Simulation summary

When the balanced reaction MoF₆(g) + 2 Al(CH₃)₃(g) ⟶ Mo(s) + 3 C₂H₆(g) + 2 AlF₃(g) is calculated with r2SCAN+rVV10//rev-vdW-DF2 (remark: this method missed its lab check, putting depositions too far uphill), the electronic reaction energy is -7.99 eV, the reaction free energy with each gas at 1 bar (200 °C) is -8.55 eV, the reaction free energy with each gas at 1 bar (300 °C) is -8.71 eV and the reaction free energy with each gas at 1 bar (400 °C) is -8.85 eV.
When the reaction Al(CH3CH(CH2)CH3)3(g) + 1/4 [CuCl]4(g) → Cu(s) + Al(CH3CH(CH2)CH3)2Cl(g) + CH3C(CH2)CH3(g) + 1/2 H2(g) is calculated with RPBE//rev-vdW-DF2 (remark: this method missed its lab check, putting depositions too far uphill), the electronic reaction energy is -0.65 eV, the reaction free energy with each gas at 1 bar (200 °C) is -1.67 eV, the reaction free energy with each gas at 1 bar (300 °C) is -1.85 eV and the reaction free energy with each gas at 1 bar (400 °C) is -2.04 eV.
When the reaction 2 Ni(acac)2(g) + 7 AlH3(N(CH3)3)(g) → Ni2Al3(s) + 4 AlH2(acac)(g) + 7 N(CH3)3(g) + 13/2 H2(g) (acac: acetylacetonate) is calculated with rev-vdW-DF2 (remark: this method missed its lab check, putting depositions too far uphill), the electronic reaction energy is -8.35 eV, the reaction free energy with each gas at 1 bar (200 °C) is -14.06 eV, the reaction free energy with each gas at 1 bar (300 °C) is -15.15 eV and the reaction free energy with each gas at 1 bar (400 °C) is -16.24 eV.
We ran r2SCAN+rVV10//rev-vdW-DF2 on the reaction 2 Ni(dmap)2(g) + SiH3CH3(g) → Ni2Si(s) + 2 Hdmap(g) + 2 CH3N(CH3)CH2C(CH3)O(g) + 3/2 H2(g) + CH3(g) (Hdmap: 1-dimethylamino-2-propanol, dmap: 1-dimethylamino-2-propoxide) (remark: this method missed its lab check, putting depositions too far uphill) and found that its electronic reaction energy is 1.03 eV, its reaction free energy with each gas at 1 bar (200 °C) is -2.51 eV, its reaction free energy with each gas at 1 bar (300 °C) is -3.18 eV and its reaction free energy with each gas at 1 bar (400 °C) is -3.85 eV.
We ran rev-vdW-DF2 on the reaction Ru(dmbd)(CO)3(g) + 12 H2O(g) → Ru(s) + 6 CO2(g) + 3 CO(g) + 17 H2(g) (dmbd: 2,3-dimethylbutadiene) (remark: this method missed its lab check, putting depositions too far uphill) and found that its electronic reaction energy is 8.95 eV, its reaction free energy with each gas at 1 bar (200 °C) is -1.31 eV, its reaction free energy with each gas at 1 bar (300 °C) is -2.78 eV and its reaction free energy with each gas at 1 bar (400 °C) is -4.29 eV.
When the reaction 11 HfCpCl3(g) + 1/2 Si2Cl6(g) → Hf2Si(s) + 9 HfCl4(g) + 55/2 C2H2(g) is calculated with r2SCAN+rVV10//rev-vdW-DF2 (remark: this method missed its lab check, putting depositions too far uphill), the electronic reaction energy is 73.37 eV, the reaction free energy with each gas at 1 bar (200 °C) is 50.80 eV, the reaction free energy with each gas at 1 bar (300 °C) is 46.67 eV and the reaction free energy with each gas at 1 bar (400 °C) is 42.52 eV.
We ran rev-vdW-DF2 on the reaction 1/2 [NiCl2]2(g) + 6 SiH3Cl(g) → NiSi2(s) + 4 SiH2Cl2(g) + 5 H2(g) (remark: this method missed its lab check, putting depositions too far uphill) and found that its electronic reaction energy is -4.15 eV, its reaction free energy with each gas at 1 bar (200 °C) is -5.18 eV, its reaction free energy with each gas at 1 bar (300 °C) is -5.37 eV and its reaction free energy with each gas at 1 bar (400 °C) is -5.57 eV.
When the net deposition reaction TiCl₄ (g) + 6 SiH₂I₂ (g) -> TiSi₂ (s) + 4 SiClI₃ (g) + 6 H₂ (g) is calculated with r2SCAN+rVV10//rev-vdW-DF2 (remark: this method missed its lab check, putting depositions too far uphill), the electronic reaction energy is 0.01 eV, the reaction free energy with each gas at 1 bar (200 °C) is -1.19 eV, the reaction free energy with each gas at 1 bar (300 °C) is -1.40 eV and the reaction free energy with each gas at 1 bar (400 °C) is -1.62 eV.
When the reaction Ti(CH3CH(CH3)O)4(g) → Ti(s) + 3 CH3C(CH3)O(g) + CH3CH2CH3(g) + H2O(g) is calculated with r2SCAN+rVV10//rev-vdW-DF2 (remark: this method missed its lab check, putting depositions too far uphill), the electronic reaction energy is 6.13 eV, the reaction free energy with each gas at 1 bar (200 °C) is 2.61 eV, the reaction free energy with each gas at 1 bar (300 °C) is 1.95 eV and the reaction free energy with each gas at 1 bar (400 °C) is 1.29 eV.
When the reaction Ni(CH2CHCH2)Cp(g) + 8 NH3(g) → Ni(s) + 8 HCN(g) + 13 H2(g) is calculated with RPBE//rev-vdW-DF2 (remark: this method missed its lab check, putting depositions too far uphill), the electronic reaction energy is 14.97 eV, the reaction free energy with each gas at 1 bar (200 °C) is 4.46 eV, the reaction free energy with each gas at 1 bar (300 °C) is 2.88 eV and the reaction free energy with each gas at 1 bar (400 °C) is 1.27 eV.
We ran RPBE//rev-vdW-DF2 on the reaction Rh(EtCp)(CO)2(g) → Rh(s) + cyclo[C(CHCH3)CHCHCHCH](g) + 2 CO(g) + 1/2 H2(g) (remark: this method missed its lab check, putting depositions too far uphill) and found that its electronic reaction energy is 2.40 eV, its reaction free energy with each gas at 1 bar (200 °C) is 0.40 eV, its reaction free energy with each gas at 1 bar (300 °C) is 0.04 eV and its reaction free energy with each gas at 1 bar (400 °C) is -0.32 eV.
When the reaction 2 MoCl4(g) + 2 N2H4(g) → Mo2N(s) + 3/2 N2(g) + 8 HCl(g) is calculated with rev-vdW-DF2 (remark: this method missed its lab check, putting depositions too far uphill), the electronic reaction energy is -0.63 eV, the reaction free energy with each gas at 1 bar (200 °C) is -4.74 eV, the reaction free energy with each gas at 1 bar (300 °C) is -5.41 eV and the reaction free energy with each gas at 1 bar (400 °C) is -6.08 eV.
When the deposition of solid W by WO₂Cl₂(g) + 2 NH₃(g) → W(s) + N₂(g) + 2 HCl(g) + 2 H₂O(g) is calculated with RPBE//rev-vdW-DF2 (remark: this method missed its lab check, putting depositions too far uphill), the electronic reaction energy is 2.60 eV, the reaction free energy with each gas at 1 bar (200 °C) is 1.12 eV, the reaction free energy with each gas at 1 bar (300 °C) is 0.86 eV and the reaction free energy with each gas at 1 bar (400 °C) is 0.60 eV.
We ran rev-vdW-DF2 on the reaction Co(iPr-dad)2(g) + 8 SiH2Cl2(g) → CoSi2(s) + 6 SiCl2(g) + 6 C2H2(g) + 4 HCN(g) + 14 H2(g) + 4 HCl(g) (iPr-dad: 1,4-diisopropyl-1,4-diazabutadiene) (remark: this method missed its lab check, putting depositions too far uphill) and found that its electronic reaction energy is 33.58 eV, its reaction free energy with each gas at 1 bar (200 °C) is 13.30 eV, its reaction free energy with each gas at 1 bar (300 °C) is 9.75 eV and its reaction free energy with each gas at 1 bar (400 °C) is 6.16 eV.
We ran optB88-vdW//rev-vdW-DF2 on the reaction Cu(P(CH3)3)(acac)(g) + 2 Al(CH3)3(g) → CuAl(s) + Al(acac)(CH3)2(g) + P(CH3)3(g) + 4 CH3(g) (acac: acetylacetonate) (remark: this method missed its lab check, putting depositions too far uphill) and found that its electronic reaction energy is 4.37 eV, its reaction free energy with each gas at 1 bar (200 °C) is 2.30 eV, its reaction free energy with each gas at 1 bar (300 °C) is 1.94 eV and its reaction free energy with each gas at 1 bar (400 °C) is 1.58 eV.
We ran RPBE//rev-vdW-DF2 on the reaction Pt(acac)2(g) + 8 O2(g) → Pt(s) + 10 CO2(g) + 7 H2(g) (acac: acetylacetonate) (remark: this method missed its lab check, putting depositions too far uphill) and found that its electronic reaction energy is -31.35 eV, its reaction free energy with each gas at 1 bar (200 °C) is -37.05 eV, its reaction free energy with each gas at 1 bar (300 °C) is -37.99 eV and its reaction free energy with each gas at 1 bar (400 °C) is -38.96 eV.
We ran RPBE//rev-vdW-DF2 on the reaction MoBr4(g) + 3 SiH4(g) → MoSi2(s) + SiBr4(g) + 6 H2(g) (remark: this method missed its lab check, putting depositions too far uphill) and found that its electronic reaction energy is -2.99 eV, its reaction free energy with each gas at 1 bar (200 °C) is -4.31 eV, its reaction free energy with each gas at 1 bar (300 °C) is -4.54 eV and its reaction free energy with each gas at 1 bar (400 °C) is -4.80 eV.
When the reaction Mo(C6H6)2(g) + 13/2 N2H4(g) → MoN(s) + 12 HCN(g) + 13 H2(g) is calculated with rev-vdW-DF2 (remark: this method missed its lab check, putting depositions too far uphill), the electronic reaction energy is 11.70 eV, the reaction free energy with each gas at 1 bar (200 °C) is -3.84 eV, the reaction free energy with each gas at 1 bar (300 °C) is -6.32 eV and the reaction free energy with each gas at 1 bar (400 °C) is -8.84 eV.
When the reaction Co(Me-amd)2(g) + 2 Al(CH3)3(g) → Co(s) + 2 Al(Me-amd)(CH3)2(g) + C2H6(g) (Me-amd: N,N'-dimethylacetamidinate) is calculated with optB88-vdW//rev-vdW-DF2 (remark: this method missed its lab check, putting depositions too far uphill), the electronic reaction energy is -4.71 eV, the reaction free energy with each gas at 1 bar (200 °C) is -4.17 eV, the reaction free energy with each gas at 1 bar (300 °C) is -4.09 eV and the reaction free energy with each gas at 1 bar (400 °C) is -4.00 eV.
We ran RPBE//rev-vdW-DF2 on the reaction 1/2 [ScI3]2(g) + 4 SiCl4(g) + 7/2 H2(g) → ScSi(s) + 3 SiCl3I(g) + 7 HCl(g) (remark: this method missed its lab check, putting depositions too far uphill) and found that its electronic reaction energy is 6.36 eV, its reaction free energy with each gas at 1 bar (200 °C) is 4.69 eV, its reaction free energy with each gas at 1 bar (300 °C) is 4.34 eV and its reaction free energy with each gas at 1 bar (400 °C) is 4.00 eV.
When the conversion of 5 gaseous Ti(N(CH₃)₂)4 and 9 gaseous SiH₂Cl₂ into solid Ti₅Si₃, 6 gaseous SiHCl₃, 20 gaseous CH₃NCH₂ and 16 gaseous H₂ is calculated with optB88-vdW//rev-vdW-DF2 (remark: this method missed its lab check, putting depositions too far uphill), the electronic reaction energy is 27.23 eV, the reaction free energy with each gas at 1 bar (200 °C) is 5.71 eV, the reaction free energy with each gas at 1 bar (300 °C) is 1.97 eV and the reaction free energy with each gas at 1 bar (400 °C) is -1.80 eV.
We ran RPBE//rev-vdW-DF2 on the process that consumes Co(CO)₄(g) and 2 SiH₃Cl(g) to deposit CoSi(s) and evolve SiCl₂(g), 4 CO(g) and 3 H₂(g) (remark: this method missed its lab check, putting depositions too far uphill) and found that its electronic reaction energy is 2.37 eV, its reaction free energy with each gas at 1 bar (200 °C) is -0.90 eV, its reaction free energy with each gas at 1 bar (300 °C) is -1.51 eV and its reaction free energy with each gas at 1 bar (400 °C) is -2.12 eV.
We ran optB88-vdW//rev-vdW-DF2 on the reaction Ni(tmeda)Cl2(g) + 3 Al(CH3)3(g) → NiAl(s) + 2 Al(CH3)2Cl(g) + tmeda(g) + 5 CH3(g) (tmeda: tetramethylethylenediamine) (remark: this method missed its lab check, putting depositions too far uphill) and found that its electronic reaction energy is 5.97 eV, its reaction free energy with each gas at 1 bar (200 °C) is 2.65 eV, its reaction free energy with each gas at 1 bar (300 °C) is 2.06 eV and its reaction free energy with each gas at 1 bar (400 °C) is 1.48 eV.
When the reaction Ti(N(CH3)2)2Cl2(g) + NH3(g) → TiN(s) + 3/2 HN(CH3)2(g) + 1/2 CH3NCH2(g) + 2 HCl(g) is calculated with optB88-vdW//rev-vdW-DF2 (remark: this method missed its lab check, putting depositions too far uphill), the electronic reaction energy is 1.51 eV, the reaction free energy with each gas at 1 bar (200 °C) is 0.11 eV, the reaction free energy with each gas at 1 bar (300 °C) is -0.13 eV and the reaction free energy with each gas at 1 bar (400 °C) is -0.37 eV.
When the reaction NiCp(NO)(g) + 2 SiH2I2(g) → NiSi(s) + CpH(g) + SiI4(g) + 1/2 H2(g) + 1/2 N2(g) + H2O(g) is calculated with RPBE//rev-vdW-DF2 (remark: this method missed its lab check, putting depositions too far uphill), the electronic reaction energy is -3.10 eV, the reaction free energy with each gas at 1 bar (200 °C) is -3.42 eV, the reaction free energy with each gas at 1 bar (300 °C) is -3.51 eV and the reaction free energy with each gas at 1 bar (400 °C) is -3.61 eV.
When the net deposition reaction ZrCl₄ (g) + 2 SiH₃CH₃ (g) -> ZrSi₂ (s) + 2 CH₄ (g) + 4 HCl (g) is calculated with rev-vdW-DF2 (remark: this method missed its lab check, putting depositions too far uphill), the electronic reaction energy is 2.58 eV, the reaction free energy with each gas at 1 bar (200 °C) is 1.10 eV, the reaction free energy with each gas at 1 bar (300 °C) is 0.78 eV and the reaction free energy with each gas at 1 bar (400 °C) is 0.47 eV.
When the reaction 27 Mo2N(s) + Mo((CH3)3CN)2(N(CH3)2)2(g) → 12 Mo2C(s) + 31 MoN(s) + 15 H2(g) is calculated with RPBE//rev-vdW-DF2 (remark: this method missed its lab check, putting depositions too far uphill), the electronic reaction energy is -1.00 eV, the reaction free energy with each gas at 1 bar (200 °C) is -10.33 eV, the reaction free energy with each gas at 1 bar (300 °C) is -11.56 eV and the reaction free energy with each gas at 1 bar (400 °C) is -12.79 eV.
We ran optB88-vdW//rev-vdW-DF2 on the reaction Al(CH3CH(CH2)CH3)3(g) + Ru(dmbd)(CO)3(g) → RuAl(s) + dmbd(g) + 3 CH3C(CH2)CH3(g) + 3 CO(g) + 3/2 H2(g) (dmbd: 2,3-dimethylbutadiene) (remark: this method missed its lab check, putting depositions too far uphill) and found that its electronic reaction energy is 3.70 eV, its reaction free energy with each gas at 1 bar (200 °C) is -1.47 eV, its reaction free energy with each gas at 1 bar (300 °C) is -2.42 eV and its reaction free energy with each gas at 1 bar (400 °C) is -3.36 eV.
When the reaction Cu(hfac)2(g) + 2 Al(CH3CH(CH2)CH3)3(g) → CuAl2(s) + 3/2 CF3CHCHC(CF3)O(g) + 6 CH3C(CH2)CH3(g) + 5/2 CO(g) + H2(g) + 3 HF(g) (hfac: hexafluoroacetylacetonate) is calculated with RPBE//rev-vdW-DF2 (remark: this method missed its lab check, putting depositions too far uphill), the electronic reaction energy is 1.83 eV, the reaction free energy with each gas at 1 bar (200 °C) is -7.44 eV, the reaction free energy with each gas at 1 bar (300 °C) is -9.19 eV and the reaction free energy with each gas at 1 bar (400 °C) is -10.93 eV.
When the reaction 2 Ti(C6H6)2(g) + 1/2 Si2Cl6(g) → TiSi(s) + TiCl3(g) + 2 C6H6(g) + 6 C2H2(g) is calculated with RPBE//rev-vdW-DF2 (remark: this method missed its lab check, putting depositions too far uphill), the electronic reaction energy is 10.01 eV, the reaction free energy with each gas at 1 bar (200 °C) is 4.16 eV, the reaction free energy with each gas at 1 bar (300 °C) is 3.05 eV and the reaction free energy with each gas at 1 bar (400 °C) is 1.94 eV.
When the gas–solid reaction HfI₄(g) + 5 SiHCl₃(g) → HfSi(s) + 4 SiCl₃I(g) + H₂(g) + 3 HCl(g), written per HfI₄ molecule is calculated with rev-vdW-DF2 (remark: this method missed its lab check, putting depositions too far uphill), the electronic reaction energy is 3.24 eV, the reaction free energy with each gas at 1 bar (200 °C) is 2.15 eV, the reaction free energy with each gas at 1 bar (300 °C) is 1.94 eV and the reaction free energy with each gas at 1 bar (400 °C) is 1.74 eV.
We ran RPBE//rev-vdW-DF2 on the reaction 3 Ni(s) + O3(g) → 3 NiO(s) (remark: not checked against measurements) and found that its electronic reaction energy is -4.60 eV, its reaction free energy with each gas at 1 bar (200 °C) is -3.66 eV, its reaction free energy with each gas at 1 bar (300 °C) is -3.48 eV and its reaction free energy with each gas at 1 bar (400 °C) is -3.29 eV.